Crystal; Space group; System; Theory; Remark; Conduction band minimum below the vacuum level [eV]; experiment
GaIn3Se4; #8; freestanding sheet, 1 ML; PBE+D3(BJ); doubtful; 4.3; -
antifluorite K2Se; Fm-3m; (111) surface, 17.2 Å film; LDA; -; 1.6; -
B2PN; -; freestanding sheet; GGA-PBE; -; 3.2; -
hafnium oxide; #137; (100)-oriented surface, thickness t = 7.1 Å; rSCAN; -; 1.9; HfO2 (phase not stated): electron affinity 2.7 eV
TiZrS4; #11; (010)-oriented surface, thickness t = 5.5 Å; r²SCAN; -; 5.7; -
AlGaSb2; #156; (11-20)-oriented surface, thickness t = 11.0 Å; GGA-PBEsol; -; 4.0; -
KNaTe; Pnma; (001) surface, 9.2 Å film; r²SCAN; -; 1.2; -
Ga2S2Se; #44; (100)-oriented surface, thickness t = 7.5 Å; GGA-PBE; -; 3.9; -